Calculated properties

At the r²SCAN level, a neutral Mg vacancy (next to 4 Mg and 4 Sc) in Mg2ScZn (F-43m) (32-atom cell) shows an average outward breathing displacement of the defect's nearest neighbours of -0.233 angstrom and a maximum host-atom displacement Δr_max of 0.542 angstrom. According to r²SCAN+rVV10, Pb replacing Bi in BiLa2SbTe2 (P-4m2, no. 115) (1-in-4 replacement) has a substitution energy E_sub of 0.6 eV.